Computed values

gas-phase reaction RhF$_6$ + H$_2$O$_2$ → Rh(OOH)F$_5$ + HF by ωB97M-V//ωB97X-D3(BJ) (remark: this method missed its lab check on activation energies; part of the path wasn't followed, so the barrier may be higher) => ΔH$_{act}$ at 298 K (quartet PES, separated reactants as zero) -126.9 kJ/mol
gas-phase reaction of WOCl$_4$ with HN(CH$_3$)$_2$ giving WO(N(CH$_3$)$_2$)Cl$_3$ and HCl by PBE0-D3(BJ)//ωB97X-D3(BJ) (remark: the same calculation in ωB97M-V missed its lab check on activation energies) => singlet TS enthalpy relative to isolated reactants (T = 298 K) 19.7 kJ/mol
gas-phase reaction CpMo(CO)2(CH2CHCH2) + SiCl$_4$ → CpMo(CO)2Cl + SiCl$_3$CH$_2$CHCH$_2$ by PBE0-D3(BJ)//ωB97X-D3(BJ) (remark: not checked against measurements; part of the path wasn't followed, so the barrier may be higher) => singlet TS enthalpy relative to isolated reactants (T = 298 K) 159.9 kJ/mol
gas-phase reaction WH$_2$(O)Cl$_2$ + H$_2$ → WH$_3$(O)Cl + HCl by PW6B95-D3(BJ)//ωB97X-D3(BJ) (ωB97X-V for some structures) (remark: the same calculation in ωB97M-V missed its lab check on activation energies) => singlet TS enthalpy relative to isolated reactants (T = 298 K) 111.0 kJ/mol
vapor-phase conversion of Nb(CH$_3$)$_3$Cl$_2$ and OH into Nb(CH$_2$)(CH$_3$)$_2$Cl$_2$ and H$_2$O by an abstraction mechanism by ωB97M-V//ωB97X-D3(BJ) (remark: this method missed its lab check on activation energies) => activation enthalpy at 298 K relative to the separated reactants on the doublet surface -4.8 kJ/mol
gas-phase ligand-exchange reaction SiH$_2$ClCH$_3$ + SiH$_4$ → SiH$_3$Cl + SiH$_3$CH$_3$ by r²SCAN-D4//ωB97X-D3(BJ) (remark: not checked against measurements) => singlet TS enthalpy relative to isolated reactants (T = 298 K) 256.0 kJ/mol
the gas-phase protolysis TiF4 + PH3 → Ti(PH2)F3 + HF by PW6B95-D3(BJ)//ωB97X-D3(BJ) (remark: the same calculation in ωB97M-V missed its lab check on activation energies) => singlet TS enthalpy relative to isolated reactants (T = 298 K) 157.9 kJ/mol
gas-phase silylation Mo(CH2CHCH2)Cp(CO)2 + SiH2Cl2 → Mo(SiHCl2)Cp(CO)2 + CH3CHCH2 by ωB97M-V//ωB97X-D3(BJ) (remark: not checked against measurements; part of the path wasn't followed, so the barrier may be higher) => singlet TS enthalpy relative to isolated reactants (T = 298 K) 92.3 kJ/mol
gas-phase ligand-exchange reaction HfH$_2$Cl$_2$ + SiH$_4$ → HfH$_3$Cl + SiH$_3$Cl by PBE0-D3(BJ)//ωB97X-D3(BJ) (remark: not checked against measurements; the saddle lies below the separated products) => singlet TS enthalpy relative to isolated reactants (T = 298 K) 92.7 kJ/mol
the gas-phase abstraction W((CH3)3CN)2(N(CH3)2)2 + CH3 → W((CH3)3CN)2(CH3NCH2)(N(CH3)2) + CH4 by r²SCAN-D4//ωB97X-D3(BJ) (remark: the same calculation in ωB97M-V missed its lab check on activation energies) => activation enthalpy at 298 K relative to the separated reactants on the doublet surface 15.2 kJ/mol
gas-phase reaction Al(C$_2$H$_5$)F$_2$ + HF → AlF$_3$ + C$_2$H$_6$ by PW6B95-D3(BJ)//ωB97X-D3(BJ) (remark: the same calculation in ωB97M-V missed its lab check on activation energies) => singlet TS enthalpy relative to isolated reactants (T = 298 K) -22.3 kJ/mol
gas-phase oxygen transfer Rh(acac)(cod) + N2O → RhO(acac)(cod) + N2, acac: acetylacetonate, cod: 1,5-cyclooctadiene by r²SCAN-D4//ωB97X-D3(BJ) (remark: the same calculation in ωB97M-V missed its lab check on activation energies; spin-contaminated; a far lower saddle may exist) => singlet TS enthalpy relative to isolated reactants (T = 298 K) 134.7 kJ/mol
homogeneous gas reaction of Pt(CH$_3$)$_2$(CO)$_2$ with N$_2$O yielding PtO(CH$_3$)$_2$(CO)$_2$ and N$_2$ by transfer of an oxygen atom by r²SCAN-D4//ωB97X-D3(BJ) (remark: the same calculation in ωB97M-V missed its lab check on activation energies; a far lower saddle may exist) => singlet TS enthalpy relative to isolated reactants (T = 298 K) 218.9 kJ/mol
gas-phase ligand-exchange reaction GaH$_2$(C$_2$H$_5$) + SiH$_4$ → GaH$_3$ + SiH$_3$CH$_2$CH$_3$ by PBE0-D3(BJ)//ωB97X-D3(BJ) (remark: not checked against measurements) => singlet TS enthalpy relative to isolated reactants (T = 298 K) 95.3 kJ/mol
gas-phase reaction AlH(CH$_3$)F + HF → AlHF$_2$ + CH$_4$ by PBE0-D3(BJ)//ωB97X-D3(BJ) (remark: the same calculation in ωB97M-V missed its lab check on activation energies) => singlet TS enthalpy relative to isolated reactants (T = 298 K) -29.5 kJ/mol
gas-phase reaction WCl5 + SiH3OH → W(OSiH3)Cl4 + HCl, second reactant: a molecular model of a lone silanol, in its smallest model; surface modeled: silica by PBE0-D3(BJ)//ωB97X-D3(BJ) (remark: not checked against measurements; strong spin-orbit coupling is left out) => activation enthalpy at 298 K relative to the separated reactants on the doublet surface -9.2 kJ/mol
the gas-phase ligand exchange W(CH3)6 + Si2H6 → WH(CH3)5 + CH3SiH2SiH3 by r²SCAN-D4//ωB97X-D3(BJ) (remark: not checked against measurements) => singlet TS enthalpy relative to isolated reactants (T = 298 K) 54.9 kJ/mol
the gas-phase ligand exchange Co(tmeda)Cl2 + SiH2I2 → Co(tmeda)ClI + SiH2ClI, tmeda: tetramethylethylenediamine by ωB97M-V//ωB97X-D3(BJ) (remark: not checked against measurements) => ΔH$_{act}$ at 298 K (quartet PES, separated reactants as zero) 42.6 kJ/mol
vapor-phase conversion of IrCl3 into Ir(SiH2Cl)Cl4 via SiH2Cl2 oxidative addition by ωB97M-V//ωB97X-D3(BJ) (remark: this method missed its lab check on activation energies; strong spin-orbit coupling is left out) => H(TS) − H(separated reactants) at 298 K on the triplet (S = 1) surface -3.3 kJ/mol
gas-phase ligand exchange Pt(CH3)3Cp + AlCl3 → Pt(CH3)2CpCl + Al(CH3)Cl2 by ωB97M-V//ωB97X-D3(BJ) (remark: not checked against measurements; a lower saddle may exist) => singlet TS enthalpy relative to isolated reactants (T = 298 K) 68.6 kJ/mol
gas-phase reaction BBr$_3$ + H$_2$O$_2$ → BBr$_2$OOH + HBr by PW6B95-D3(BJ)//ωB97X-D3(BJ) (remark: the same calculation in ωB97M-V missed its lab check on activation energies) => singlet TS enthalpy relative to isolated reactants (T = 298 K) 39.2 kJ/mol
gas-phase ligand-exchange reaction SiHCl$_3$ + Ga(CH$_3$)$_3$ → SiCl$_3$CH$_3$ + GaH(CH$_3$)$_2$ by r²SCAN-D4//ωB97X-D3(BJ) (remark: not checked against measurements) => singlet TS enthalpy relative to isolated reactants (T = 298 K) 81.3 kJ/mol
gas-phase protolysis Pt(CH3)Cp(OH)2 + H2O → PtCp(OH)3 + CH4 by ωB97M-V//ωB97X-D3(BJ) (remark: this method missed its lab check on activation energies) => singlet TS enthalpy relative to isolated reactants (T = 298 K) 195.9 kJ/mol
protolysis reaction HfF$_4$(g) + CH$_3$C(O)OH(g) → Hf(CH$_3$C(O)O)F$_3$(g) + HF(g) by ωB97M-V//ωB97X-D3(BJ) (remark: this method missed its lab check on activation energies; the saddle lies below the separated products) => singlet TS enthalpy relative to isolated reactants (T = 298 K) -30.5 kJ/mol